At the DFT-r2SCAN level, a neutral Na vacancy (site 1 of 4) in Na4TiO4 (space group P-1) (36-atom cell) shows a theoretical widest band gap in the vicinity of the Fermi level of 3.954 eV and a theoretical ε(lowest unoccupied) − ε(highest occupied) of 0.050 eV. According to rev-vdW-DF2, a neutral tin-on-tantalum antisite in S2Se2SnTa (space group P-3m1, No. 164) (24-atom host supercell, chemical potentials taken from the elemental phases) has an energy of formation of 2.0 eV. At the SG4 level, chlorine on the oxygen site in AlLa2OSr (space group P2/m, No. 10) (site fraction 1/6) shows an average DOS within approximately ±0.4 eV of the Fermi level of 0.611 states/eV per atom. According to DFT-PBEsol, a neutral O interstitial in BaCu2In (space group R-3m) (32-atom cell) has an average DOS within approximately ±0.4 eV of the Fermi level of 0.496 states/eV per atom. According to vdW-DF2, the (110) surface of Ir5InGa4 (space group P4/mmm) (4.2 Å film) has an average DOS within approximately ±0.2 eV of the Fermi level of 0.820 states/eV per atom. According to DFT (LDA), Ti5In4 (space group I4/mmm) has an average DOS within approximately ±0.2 eV of the Fermi level of 0.822 states/eV per atom. At the DFT-HSE06 level, a neutral Ca vacancy in Ca3YAu4 (space group Im-3m) (32-atom cell, from the pure elements) (remark: doubtful: it includes the strain energy of another functional's geometry) shows an energy of formation of 2.1 eV. According to N12, lithium on the silver site (site 1 of 3) in Ag2Cu (space group P-3m1, No. 164) (site fraction 1/24) has an average DOS within approximately ±0.4 eV of the Fermi level of 0.275 states/eV per atom. At the DFT-HSE06 level, the (101) surface of CsPbCl2Br (space group P4/mbm) (9.4 Å film) shows a mean NN distance of 2.875 angstrom, a height difference between the highest and lowest nuclei in the film of 8.482 angstrom and a shortest nearest-neighbor distance of 2.625 angstrom. At the DFT-r2SCAN level, Rh3ScY2 (100) (space group Cmmm, No. 65) (9.4 Å thick) (remark: doubtful) shows an average DOS within approximately ±0.2 eV of the Fermi level of 0.591 states/eV per atom. At the HSEsol level, Ag2Zr (100) (space group I4/mmm, No. 139) (7.0 Å thick) shows an average DOS within approximately ±0.2 eV of the Fermi level of 0.530 states/eV per atom. According to BEEF-vdW, a neutral tellurium vacancy (next to 4 Zn) in MgSe5Te2Zn6 (space group R3m, No. 160) (42-atom host supercell, chemical potentials taken from the elemental phases) (remark: doubtful: it includes the strain energy of another functional's geometry) has an energy of formation of 1.9 eV. At the mBEEF level, Al7Cr (space group Fm-3m, No. 225) shows an average DOS within approximately ±0.4 eV of the Fermi level of 0.378 states/eV per atom, a spin polarization near EF of 3.61 % and a largest local magnetic moment (spin contribution) of 3.507 Bohr magnetons. At the DFT (LDA) level, CuPt2Y (100) (space group I4/mmm, No. 139) (10.2 Å thick) (remark: doubtful: it includes the strain energy of another functional's geometry) shows a surface energy of 1.9 J/m^2. According to DFT-r2SCAN, a neutral indium-on-bismuth antisite in Bi2In9Sn (space group P4/mmm, No. 123) (periodic cell with 24 atoms) (remark: doubtful: the cells may differ in a second way, such as a distortion that only some of them made, so their differences needn't come from the stated change) has an average DOS within approximately ±0.4 eV of the Fermi level of 0.445 states/eV per atom. According to HSE06+D3(BJ), a nanosheet of HfPtSe6Sn (space group R3, No. 146) (thickness of 3 layers) has a valence band maximum below the vacuum level of 6.2 eV.